DFT results

r²SCAN predicts that the (010) surface of BaAg2VS4 in I222 (10.5 Å film) has a workfunction of 5.0 eV. LDA gives a (100)-oriented ordered CdS0.2Se0.8 surface in Immm (3.9 Å slab) a theoretical band gap of 1.4 eV. r²SCAN predicts that antimony at the bismuth position in Zr6FeBi2 in P31m (1/6 substitution) (remark: doubtful: a reported test of magnetic order or of stability may not show what is said of it) has an energy of substitution of -1.0 eV. HSE gives VNi3 in Pmmn an electronic DOS in a window of about ±0.2 eV centered on the Fermi energy of 0.479 states/eV per atom.